Calculated properties

Task: estimate the r²SCAN+rVV10 with HSE06 band edges result for Bi on Ge's site in Ge4Se3S in P-1 (an ordered alloy, on the 2i site with 1 S + 2 Se neighbours at a mean 2.53 Å, in the growth that favours it most, with chemical potentials relative to the elements of -0.37 eV for Bi and 0 eV for Ge) (remark: not checked against measurements).
Answer: defect formation energy of the +1 charge state for E_F at the valence band edge -0.15 eV, defect formation energy of the -1 charge state for E_F at the valence band edge 2.15 eV and defect formation energy E^f for a mid-gap Fermi level 0.58 eV

Q: What does r²SCAN with HSE06 band edges give for an interstitial boron atom in zinc-blende GaP (under the most favourable growth conditions for the dopant, Δμ_B = -0.2 eV relative to the elemental phase) (remark: a lower state may be missing; not checked against measurements)?
A: The defect formation energy of the +3 charge state for E_F at the valence band edge is 3.13 eV, the defect formation energy of the +2 charge state for E_F at the valence band edge is 3.16 eV, the defect formation energy of the +1 charge state for E_F at the valence band edge is 3.15 eV, the defect formation energy of the 0 charge state for E_F at the valence band edge is 4.61 eV, the defect formation energy of the -1 charge state for E_F at the valence band edge is 6.08 eV and the defect formation energy of the -2 charge state for E_F at the valence band edge is 8.36 eV.

Task: estimate the r²SCAN with HSE06 band edges result for Bi on Se's site in zinc-blende ZnSe in F-43m (in the growth that favours it most, with chemical potentials relative to the elements of 0 eV for Bi and -1.7 eV for Se) (remark: an unsure finite-size correction; not checked against measurements).
Answer: defect formation energy of the +3 charge state for E_F at the valence band edge 1.06 eV

Q: What does DFT-HSE06 give for scandium on the zirconium site in monoclinic ZrO2 (μ_i = μ_i(pure element) for every species) (remark: a hybrid suits this metal reservoir poorly; not checked against measurements)?
A: The defect formation energy of the +1 charge state for E_F at the valence band edge is 1.51 eV.

Q: What does r²SCAN+rVV10 with HSE06 band edges give for ruthenium on the germanium site in cristobalite-like GeSe2 in I-42d (best-case growth conditions for incorporation, μ_Ru = -0.8 eV and μ_Ge = -0.06 eV with the elemental standard states as zero) (remark: an unsure finite-size correction; not checked against measurements)?
A: The defect formation energy of the -4 charge state for E_F at the valence band edge is 10.45 eV.

Task: estimate the r²SCAN with HSE06 band edges result for Pd on Al's site in Ga7AlAs8 in F-43m (an ordered alloy, in the growth that favours it most, with chemical potentials relative to the elements of -0.75 eV for Pd and -1.11 eV for Al) (remark: a lower state may be missing; not checked against measurements).
Answer: defect formation energy of the -2 charge state for E_F at the valence band edge 3.95 eV and defect formation energy of the -3 charge state for E_F at the valence band edge 5.65 eV

Task: estimate the DFT-HSE06 result for Pt on Y's site in YAl3N4 in Cm (an ordered alloy, with the pure elements as reservoirs) (remark: a hybrid suits this metal reservoir poorly; not checked against measurements).
Answer: defect formation energy of the -2 charge state for E_F at the valence band edge 10.38 eV and defect formation energy of the -3 charge state for E_F at the valence band edge 14.05 eV

Task: estimate the DFT-HSE06 result for boron on the tin site in tetragonal Zn2SnO4 in P4122 (μ_i = μ_i(pure element) for every species) (remark: not converged with the cell's size; not checked against measurements).
Answer: defect formation energy of the +3 charge state for E_F at the valence band edge -1.35 eV

Q: What does r²SCAN with HSE06 band edges give for rhenium on the indium site in monoclinic InAl7N8 in Cm (ordered alloy, μ(Re) = -0.07 eV, μ(In) = 0 eV, with μ = 0 for each pure element) (remark: not checked against measurements)?
A: The defect formation energy of the +2 charge state for E_F at the valence band edge is -2.25 eV, the defect formation energy of the +1 charge state for E_F at the valence band edge is 0.24 eV, the defect formation energy of the 0 charge state for E_F at the valence band edge is 3.53 eV, the defect formation energy of the -1 charge state for E_F at the valence band edge is 7.65 eV, the defect formation energy of the -2 charge state for E_F at the valence band edge is 12.25 eV and the defect formation energy E^f for a mid-gap Fermi level is 2.28 eV.

Q: What does r²SCAN with HSE06 band edges give for molybdenum on the tantalum site in B-Ta2O5 (best-case growth conditions for incorporation, μ_Mo = -1.09 eV and μ_Ta = -4.25 eV with the elemental standard states as zero) (remark: the defect may not keep this charge in a larger cell; not checked against measurements)?
A: The defect formation energy of the -5 charge state for E_F at the valence band edge is 22.84 eV.

Q: What does DFT-HSE06 give for ruthenium on the germanium site in alpha-quartz GeO2 in P3121 (μ_i = μ_i(pure element) for every species) (remark: not converged with the cell's size; a hybrid suits this metal reservoir poorly; not checked against measurements)?
A: The defect formation energy of the +3 charge state for E_F at the valence band edge is 0.02 eV.

Q: What does r²SCAN+rVV10 with HSE06 band edges give for an interstitial silicon atom in rhombohedral Bi3SbTe6 in R-3m (ordered alloy, under the most favorable growth conditions for the defect, Δμ_Si = -0.1 eV relative to the elemental phase) (remark: a lower state may be missing; not checked against measurements)?
A: The defect formation energy of the +4 charge state for E_F at the valence band edge is 0.36 eV, the defect formation energy of the +3 charge state for E_F at the valence band edge is 0.82 eV, the defect formation energy of the +2 charge state for E_F at the valence band edge is 1.01 eV and the defect formation energy E^f for a mid-gap Fermi level is 1.71 eV.

Q: What does r²SCAN+rVV10 with HSE06 band edges give for iridium on the cadmium site in cadmoselite (CdSe) (best-case growth conditions for incorporation, μ_Ir = 0 eV and μ_Cd = -0.83 eV with the elemental standard states as zero) (remark: the defect may not keep this charge in a larger cell; not checked against measurements)?
A: The defect formation energy of the +3 charge state for E_F at the valence band edge is 1.79 eV.

Task: estimate the r²SCAN+rVV10 with HSE06 band edges result for Sc on Cd's site in wurtzite CdS in P63mc (in the growth that favours it most, with chemical potentials relative to the elements of -3.26 eV for Sc and 0 eV for Cd) (remark: not checked against measurements).
Answer: defect formation energy of the +1 charge state for E_F at the valence band edge -0.97 eV and defect formation energy E^f for a mid-gap Fermi level 0.15 eV

Task: estimate the r²SCAN with HSE06 band edges result for an interstitial platinum atom in tetragonal HfSiO4 in I41/amd (under the most favourable growth conditions for the dopant, Δμ_Pt = 0 eV relative to the elemental phase) (remark: a lower state may be missing; an unsure finite-size correction; not checked against measurements).
Answer: defect formation energy of the +4 charge state for E_F at the valence band edge -2.13 eV and defect formation energy of the +3 charge state for E_F at the valence band edge -0.77 eV

Q: What does r²SCAN+rVV10 with HSE06 band edges give for interstitial Cr in MgZnSe2 in P-4m2 (an ordered alloy, in the growth that favours it most, with chemical potentials relative to the elements of 0 eV for Cr) (remark: a lower state may be missing; the defect may not keep this charge in a larger cell; an unsure finite-size correction; not checked against measurements)?
A: The defect formation energy of the +4 charge state for E_F at the valence band edge is -0.31 eV.

Task: estimate the r²SCAN+rVV10 with HSE06 band edges result for vanadium (V, which isn't a vacancy) on Sb's site in BiSbTe3 in P2/m (an ordered alloy, in the growth that favours it most, with chemical potentials relative to the elements of -1.22 eV for V and 0 eV for Sb) (remark: an unsure finite-size correction; not checked against measurements).
Answer: defect formation energy of the +2 charge state for E_F at the valence band edge 1.32 eV, defect formation energy of the 0 charge state for E_F at the valence band edge 0.68 eV, defect formation energy of the -1 charge state for E_F at the valence band edge 0.77 eV and defect formation energy E^f for a mid-gap Fermi level 0.46 eV

Q: What does r²SCAN with HSE06 band edges give for an interstitial titanium atom in orthorhombic Si2CN4 in Aea2 (at Δμ(Ti) = -3.99 eV vs. the element) (remark: a lower state may be missing; the host itself is unstable; the chemical potentials are unsure; not checked against measurements)?
A: The defect formation energy of the +1 charge state for E_F at the valence band edge is 1.98 eV, the defect formation energy of the 0 charge state for E_F at the valence band edge is 4.66 eV, the defect formation energy of the -1 charge state for E_F at the valence band edge is 8.42 eV, the defect formation energy of the -2 charge state for E_F at the valence band edge is 12.60 eV and the defect formation energy E^f for a mid-gap Fermi level is 4.66 eV.

Task: estimate the r²SCAN with HSE06 band edges + a polaron self-interaction correction result for scandium on the magnesium site in cubic MgZn3Se4 in P-43m (chemically ordered alloy, growth conditions giving the lowest formation energy, Δμ(Sc) = -2.4 eV, Δμ(Mg) = -1.24 eV with respect to elemental Sc and Mg) (remark: not checked against measurements).
Answer: defect formation energy of the 0 charge state for E_F at the valence band edge 1.55 eV

Q: What does r²SCAN with HSE06 band edges give for magnesium on the dysprosium site in cubic Dy2O3 (at the 8a Wyckoff position, CN = 6 (O), d_avg = 2.28 Å, growth conditions most favourable for incorporation, Δμ(Mg) = -4.85 eV, Δμ(Dy) = -7.83 eV, zero = pure element) (remark: the guest's 4f shell is frozen; not checked against measurements)?
A: The defect formation energy of the +3 charge state for E_F at the valence band edge is 1.01 eV and the defect formation energy E^f for a mid-gap Fermi level is 0.86 eV.

Task: estimate the DFT-HSE06 result for aluminum on the tin site in rutile SnO2 in P42/mnm (μ_i = μ_i(pure element) for every species) (remark: not converged with the cell's size; not checked against measurements).
Answer: defect formation energy of the +3 charge state for E_F at the valence band edge -2.63 eV

Q: What does r²SCAN with HSE06 band edges give for an interstitial tantalum atom in orthorhombic MgZnO2 in Pmc21 (ordered alloy, under the most favorable growth conditions for the defect, Δμ_Ta = -3.13 eV relative to the elemental phase) (remark: a lower state may be missing; an unsure finite-size correction; the host itself is unstable; the chemical potentials are unsure; not checked against measurements)?
A: The defect formation energy of the +5 charge state for E_F at the valence band edge is -5.73 eV.

Task: estimate the r²SCAN with HSE06 band edges result for platinum on the gallium site in cubic GaAl3P4 in P-43m (chemically ordered alloy, growth conditions giving the lowest formation energy, Δμ(Pt) = -1.29 eV, Δμ(Ga) = -0.5 eV with respect to elemental Pt and Ga) (remark: the defect may not keep this charge in a larger cell; an unsure finite-size correction; not checked against measurements).
Answer: defect formation energy of the +3 charge state for E_F at the valence band edge 2.60 eV

Task: estimate the r²SCAN with HSE06 band edges result for iridium on the yttrium site in trigonal YOF (best-case growth conditions for incorporation, μ_Ir = 0 eV and μ_Y = -7.77 eV with the elemental standard states as zero) (remark: not checked against measurements).
Answer: defect formation energy of the +3 charge state for E_F at the valence band edge -2.48 eV, defect formation energy of the +2 charge state for E_F at the valence band edge -1.59 eV, defect formation energy of the +1 charge state for E_F at the valence band edge 0.75 eV, defect formation energy of the 0 charge state for E_F at the valence band edge 3.29 eV, defect formation energy of the -1 charge state for E_F at the valence band edge 6.41 eV and defect formation energy of the -2 charge state for E_F at the valence band edge 10.24 eV